Crystal & Symmetry & System & Theory & Remark & Log10 of the vacancies per host atom needed to trap half of the B (100 °C) & Log10 of the vacancies per host atom needed to trap half of the B (400 °C) & Log10 of the vacancies per host atom needed to trap half of the B (800 °C) \\
\hline
MoN & Pnma & B trapped at a vacancy of Mo & r2SCAN+rVV10 on rescaled r2SCAN geometries & not checked against measurements & -37.7 & -20.8 & -12.8 \\